Within ωB97M-V/C-PCM//B3LYP-D4 with no outer waters, [Ga(H2O)6]^3+ + NH2OH <=> [Ga(NH2OH)(H2O)5]^3+ + H2O (aqueous) (ligand, in any protonation state: hydroxylamine) (remark: the same calculation in ωB97M-V/SMD missed its lab check) is found to have a log10 of the binding constant at 25 °C of 7.7. Within ωB97M-V/C-PCM//B3LYP-D4 with no outer waters, [Ir(NH3)5(H2O)]^3+ + NH3 <=> [Ir(NH3)6]^3+ + H2O (aqueous) (remark: the same calculation in ωB97M-V/SMD missed its lab check) is found to have a log10 of the binding constant at 25 °C of 11.6. the aqueous-phase reaction of [Cd(NO3)(H2O)5]⁺ with NO3⁻ giving [Cd(NO3)2(H2O)4] + H2O (ligand, in any protonation state: nitrate) was studied in r²SCAN-D4/SMD//B3LYP-D4 with no outer waters (remark: the same calculation in ωB97M-V/SMD missed its lab check; the method's mean absolute error on like measurements is 8.8 log units), where its log10 of the binding constant at 25 °C equals 1.4. the aqueous equilibrium [Cu(H2O)4]⁺ + C6H15NO3 ⇌ [Cu(C6H15NO3)(H2O)]⁺ + 3 H2O (ligand, in any protonation state: triethanolamine) was studied in ωB97M-V/C-PCM//B3LYP-D4 with no outer waters (remark: the same calculation in ωB97M-V/SMD missed its lab check), where its log10 of the binding constant at 25 °C equals 7.4.